First-principles data

At the r2SCAN+U level, ZnMn(CO3)2 [R-3, rhombohedral] shows a magnetization M of 0.00 μB per atom. According to r²SCAN, InCr3S5 [C2/m, monoclinic] has a magnetization M of 0.00 μB per atom. At the r2SCAN+U level, Ni2Co3O8 [P-1, triclinic] shows a magnetization M of 0.00 μB per atom. According to r2SCAN+U, SrCaMnGaO5 [C2, monoclinic] has a magnetization M of 0.00 μB per atom. At the r²SCAN level, CuMoO4-III [P-1] shows a magnetization M of 0.00 μB per atom. According to r2SCAN+U, BiNiTeO6 [P-31c, trigonal] has a magnetization M of 0.11 μB per atom. According to r²SCAN, Cu(NO3)2 [Pmn21] has a magnetization M of 0.00 μB per atom. According to r²SCAN, AgMnCr4Se8 [F-43m, cubic] has a magnetization M of 1.14 μB per atom.